TASK predicts that a regular Ge-Ge bond near the interface of nitrided GeO2 on Ge(001) (1.1 Å into the Ge from interface 2, at a site bonded to 3 Ge + 1 N) (remark: one site in one model; shallow levels aren't counted) has a stable charge across the gap of Ge of 0.00 e.